DFT results

formula; space group; case; theory; remark; top optical phonon [cm⁻¹]
MgCoGe; #129; ε_biax = -0.75% in the (001) plane; r2SCAN; without LO-TO splitting; 306